DFT results

PBEsol predicts that AgAu5Zn4 [C2/m] (remark: doubtful: the cell and its end members may not have kept one structure) has a formation energy referenced to the Immm phases of Au3Zn2 and Ag3Zn2 of 0.565 meV/atom.